Computed values

[GW (G₀W₀@PBEsol)] MgZn5Te6 [P3m1], -0.8% biaxial strain in the (10-10) plane: computed band gap = 2.23 eV
[CAM-B3LYP] hexagonal elemental fluorine [P6_3/m], pressurized to 2 GPa: computed band gap = 10.17 eV
[HSE] orthorhombic Ba2Cd3AuGe4 [C222]: computed band gap = 0.00 eV
[DFT-LDA] VIrAl2 [P4/mmm]: computed band gap = 0.00 eV